compound	system	method	remark	¹⁷O quadrupolar coupling constant C_Q [MHz]
reduced-density amorphous InGaZnO4 (ρ = 5.24 g cm⁻³)	O atom (bonded to 1 In and 2 Ga; 2.78 Å from the defect) at an O vacancy holding two H (charge 0; as two H on metals; the missing O was bonded to 2 Ga and 1 Zn; nearest metals Ga at 1.7 Å, Ga at 1.9 Å, Zn at 3.4 Å, In at 3.9 Å and Ga at 4.1 Å)	HSE06 on r2SCAN geometries	such values missed their lab check; a learned potential made the glass	5.78